Computed values

copper solute at the Σ9 (114)[11̄0] coincidence-site-lattice symmetric tilt boundary in bcc molybdenum, most stable interstitial site, one solute atom per 0.84 nm²; DFT-r2SCAN (remark: this method missed its lab check); segregation energy from substitutional solution in bulk molybdenum (negative when the solute is bound): -0.34 eV